| Compound | Symmetry | Functional | Result |
|---|---|---|---|
| Ru4OsIr3 | Cmmm | DFT-PBE | net magnetization 0.0 μB per atom |
| Gd<sub>6</sub>PtAu<sub>2</sub> | #189 | DFT-PBE | net magnetization 5.1 μB per atom |
| Ba<sub>2</sub>Pt<sub>4</sub>Si | #119 | DFT-r2SCAN | volumetric mass density 10.30 g/cc; cohesive energy E<sub>c</sub> 5.34 eV atom⁻¹; total DOS at the Fermi energy 0.29 per eV per atom |
| BaBeSi2Te6 | P1 | r2SCAN+rVV10 | atomic volume 31 Å^3/atom |